Calculations on As4 Ga3 In3 P1 Sb1 (space group Pm) with PET-OMat-S (machine-learned potential) yield a polycrystalline longitudinal elastic wave velocity v_l of 4.202 km/s, a transverse wave speed c_T in a polycrystalline solid of 2.373 km/s and an elastic-constant Debye temperature T_D of 261.4 K.
Calculations on rocksalt zirconium(IV) carbide (space group Fm-3m) with MACE-MPA-0 (machine-learned potential) yield a polycrystalline longitudinal elastic wave velocity v_l of 9.022 km/s, a transverse wave speed c_T in a polycrystalline solid of 5.383 km/s and an elastic-constant Debye temperature T_D of 750.2 K. In experiments on ZrC (Fm-3m), the longitudinal speed of sound is 8.24 km/s (298 K) and the Debye temperature is 649 K (calorimetric, per gram-atom of alloy, low-temperature heat capacity).
With PBEsol, we obtain for ordered ZnSe0.5S0.25Te0.25 (space group Pm) a polycrystalline longitudinal elastic wave velocity v_l of 4.375 km/s, a transverse wave speed c_T in a polycrystalline solid of 2.313 km/s and an elastic-constant Debye temperature T_D of 271.0 K.
With PBEsol, we obtain for zincblende aluminum monophosphide (space group F-43m) a polycrystalline longitudinal elastic wave velocity v_l of 7.929 km/s, a transverse wave speed c_T in a polycrystalline solid of 4.410 km/s and an elastic-constant Debye temperature T_D of 534.5 K. Experiment gives AlP (F-43m) a Debye temperature of 687 K (300 K).
Calculations on ordered In0.5Al0.25Ga0.25Sb (space group I-4) with PBE+D3(BJ) yield a polycrystalline longitudinal elastic wave velocity v_l of 3.915 km/s, a transverse wave speed c_T in a polycrystalline solid of 2.191 km/s and an elastic-constant Debye temperature T_D of 228.7 K.
Calculations on AlIn5P2As3Sb (space group Cm) with PET-MAD-S 1.6 (machine-learned potential) yield a polycrystalline longitudinal elastic wave velocity v_l of 4.312 km/s, a transverse wave speed c_T in a polycrystalline solid of 2.342 km/s and an elastic-constant Debye temperature T_D of 258.0 K.
With PBEsol, we obtain for ordered In0.75Ga0.25Sb0.25P0.75 (space group Amm2) a polycrystalline longitudinal elastic wave velocity v_l of 4.572 km/s, a transverse wave speed c_T in a polycrystalline solid of 2.511 km/s and an elastic-constant Debye temperature T_D of 281.0 K.
Calculations on AlGa5As4Sb2 (space group P1) with PBE yield a polycrystalline longitudinal elastic wave velocity v_l of 4.528 km/s, a transverse wave speed c_T in a polycrystalline solid of 2.670 km/s and an elastic-constant Debye temperature T_D of 298.6 K.
Calculations on diamond cubic Si (space group Fd-3m) with PBEsol yield a polycrystalline longitudinal elastic wave velocity v_l of 8.703 km/s, a transverse wave speed c_T in a polycrystalline solid of 5.150 km/s and an elastic-constant Debye temperature T_D of 624.9 K. In experiments on it, the longitudinal speed of sound is 8.43 km/s (approximate, anisotropic), the transverse speed of sound is 5.42 km/s (average value) and the Debye temperature is 645 K (single crystal, 280 K).
With MACE-MPA-0 (machine-learned potential), we obtain for Al1 B1 Ga2 N1 P3 (space group Pm) a polycrystalline longitudinal elastic wave velocity v_l of 5.850 km/s, a transverse wave speed c_T in a polycrystalline solid of 3.250 km/s and an elastic-constant Debye temperature T_D of 428.8 K.
Calculations on ordered Sn0.25Si0.75C (space group P-43m) with PET-OMAD-S (machine-learned potential) yield a polycrystalline longitudinal elastic wave velocity v_l of 9.238 km/s, a transverse wave speed c_T in a polycrystalline solid of 5.673 km/s and an elastic-constant Debye temperature T_D of 824.1 K.
Calculations on ordered Si0.5Ge2.5C (space group P-42m) with GFN1-xTB (tight binding) yield a polycrystalline longitudinal elastic wave velocity v_l of 5.756 km/s, a transverse wave speed c_T in a polycrystalline solid of 3.105 km/s and an elastic-constant Debye temperature T_D of 393.0 K.